DFT results

We ran harmonic transition-state theory on rev-vdW-DF2 on the reaction Rh(cod)* + O* → Rh* + cyclo[CH(O)CH2CH2CHCHCH2CH2CH]* on Rh(211) (cod: 1,5-cyclooctadiene) (remark: this method missed its lab check on barriers; the saddle has no imaginary mode on a rigid slab; the saddle is only one stage's, and another may be higher; DFT didn't follow the whole path) and found that its log10 of the forward rate constant in s⁻¹ (200 °C, per site at unit coverages) is -17.2, its log10 of the forward rate constant in s⁻¹ (300 °C, per site at unit coverages) is -12.2, its log10 of the forward rate constant in s⁻¹ (400 °C, per site at unit coverages) is -8.8 and its log10 of the backward rate constant in s⁻¹ (300 °C, per site at unit coverages) is -3.0.
When the reaction COH* → CO* + H* on Si-terminated IrSi(011) (axes b < a < c) is calculated with harmonic transition-state theory on r²SCAN+rVV10//rev-vdW-DF2 (remark: the same calculation in rev-vdW-DF2 missed its lab check on barriers), the log10 of the forward rate constant in s⁻¹ (200 °C) is 9.0, the log10 of the forward rate constant in s⁻¹ (300 °C) is 9.7, the log10 of the forward rate constant in s⁻¹ (400 °C) is 10.2 and the log10 of the backward rate constant in s⁻¹ (300 °C, per site at unit coverages) is -2.0.
When bond scission in cyclo[CH(SiI3)CHCHCHCH]* giving (Cp)* and SiI3* on the Si-terminated (210) facet of TiSi (cell edges b < c < a) is calculated with harmonic transition-state theory on optB88-vdW//rev-vdW-DF2 (remark: the same calculation in rev-vdW-DF2 missed its lab check on barriers; close to its periodic image, so may depend on the cell's size), the log10 of the forward rate constant in s⁻¹ (200 °C) is 6.5, the log10 of the forward rate constant in s⁻¹ (300 °C) is 7.5, the log10 of the forward rate constant in s⁻¹ (400 °C) is 8.1 and the log10 of the reaction probability per collision from the gas (300 °C) is 0.0.
We ran harmonic transition-state theory on RPBE//rev-vdW-DF2 on the reaction MoCp(CO)2(NO)* + O* → MoCp(CO)(NO)* + CO2* on Mo(321) (remark: only an estimate, as no saddle converged; further bonds break past the saddle) and found that its log10 of the forward rate constant in s⁻¹ (200 °C, per site at unit coverages) is -11.1, its log10 of the forward rate constant in s⁻¹ (300 °C, per site at unit coverages) is -6.5, its log10 of the forward rate constant in s⁻¹ (400 °C, per site at unit coverages) is -3.2 and its log10 of the backward rate constant in s⁻¹ (300 °C, per site at unit coverages) is 1.4.
When hydrogen transfer from SiH3* to the Sc/Si-terminated ScSi(010) surface (c < a < b axis convention) to give SiH2* and H* is calculated with harmonic transition-state theory on optB88-vdW//rev-vdW-DF2 (remark: the same calculation in rev-vdW-DF2 missed its lab check on barriers), the log10 of the forward rate constant in s⁻¹ (200 °C) is 9.8, the log10 of the forward rate constant in s⁻¹ (300 °C) is 10.2 and the log10 of the forward rate constant in s⁻¹ (400 °C) is 10.5.
We ran harmonic transition-state theory on rev-vdW-DF2 on the reaction Mo((CH3)3CNH)N* → MoN* + (CH3)3CNH* on Mo/N-terminated β-Mo2N(001) (remark: this method missed its lab check on barriers; no saddle, as the path falls straight to the products) and found that its log10 of the forward rate constant in s⁻¹ (200 °C) is 2.5, its log10 of the forward rate constant in s⁻¹ (300 °C) is 4.2, its log10 of the forward rate constant in s⁻¹ (400 °C) is 5.3 and its log10 of the backward rate constant in s⁻¹ (300 °C, per site at unit coverages) is 10.0.
We ran harmonic transition-state theory on rev-vdW-DF2 on the fragmentation of surface-bound Ir(cyclo[CCHCHCHCH])(cod) into Ir(cod) and cyclo[CCHCHCHCH] adsorbates on iridium (211) (cod: 1,5-cyclooctadiene) (remark: this method missed its lab check on barriers; no saddle, and the path may rise further) and found that its log10 of the forward rate constant in s⁻¹ (200 °C) is 7.0, its log10 of the forward rate constant in s⁻¹ (300 °C) is 8.0, its log10 of the forward rate constant in s⁻¹ (400 °C) is 8.7 and its log10 of the backward rate constant in s⁻¹ (300 °C, per site at unit coverages) is 4.7.
We ran harmonic transition-state theory on r²SCAN+rVV10//rev-vdW-DF2 on the reaction C2H5* → CH3CH* + H* on Si/Ti-terminated Ti5Si3(0001) (remark: the same calculation in rev-vdW-DF2 missed its lab check on barriers; run without spin, with rev-vdW-DF2's change with spin added; the program warned about an electronic state; the barrier may be too low, as DFT didn't follow the whole path) and found that its log10 of the forward rate constant in s⁻¹ (200 °C) is 3.4, its log10 of the forward rate constant in s⁻¹ (300 °C) is 5.1, its log10 of the forward rate constant in s⁻¹ (400 °C) is 6.4 and its log10 of the backward rate constant in s⁻¹ (300 °C, per site at unit coverages) is -2.7.